First-principles data

trigonal lanthanum yttrium oxide LaYO₃ (space group P3m1, #156), (112̄0) surface, 3.8 Å slab | HSE06@PBE | calculated smallest direct gap 4.574 eV
triclinic cobalt arsenide CoAs₂ (space group P1̄, #2), neutral As-on-Co antisite (AsCo), 36-atom simulation cell, Co-rich chemical potentials | SevenNet-l3i5 (machine-learned potential) | formation energy 2.31 eV
δ-TiH₂, N atom occupying a H lattice site (NH), 1 out of 16 | PBEsol | density of states within about 0.4 eV of the Fermi level 0.393 states/eV per atom
rhombohedral titanium oxide Ti₃O₂ (space group R3̄c, #167) | MACE-MPA-0 (machine-learned potential) | formation energy -2.18 eV/atom
Y2BNBr2, C substituting for N in a sheet, 1 in 4 | PBE | substitution energy 1.57 eV
monoclinic In₅PAs₄ (space group Cm, #8), neutral missing As atom (VAs) (site 3 of 4), relative to the pure elements, supercell of 30 atoms | r2SCAN (remark: doubtful) | formation energy 2.73 eV
rhombohedral B₂Al₃P₄As (space group R3m, #160), O atom occupying a P lattice site (OP) (site 2 of 4), 1 out of 16 | r2SCAN | calculated widest gap near the Fermi level 0.639 eV | calculated gap between filled and empty levels 0.000 eV
orthorhombic Zr₂HfSiO₈ (space group Cmmm, #65), neutral Zr-on-Hf antisite (ZrHf), relative to the pure elements, supercell of 48 atoms | PBE (remark: doubtful) | formation energy 0.15 eV